First-principles data

murdochite-type Ni6MnO8 (Fm-3m) by r2SCAN+U and HSE06 => ε_s 10.6
K2SrP2O7 (P2_1/c, #14) by r²SCAN => ε_s 7.5
CaVSeO6 (P-31c, #163) by r2SCAN and HSE06 => ε_s 13.1
Ba5OS4 (I4, #79) by r2SCAN and r2SCAN+rVV10 => ε_s 20.4
ZnSnSbAs (R3m, #160) by r2SCAN and r2SCAN+rVV10 => ε_s 17.9
LiSn(NH2)3 (P2_1/c, #14) by r2SCAN and r2SCAN+rVV10 => ε_s 4.8
Mn3SnO8 (P63mc) by r2SCAN+U and HSE06 => ε_s 12.9
K2ZrGe2O7 (C2/c, #15) by r²SCAN => ε_s 12.1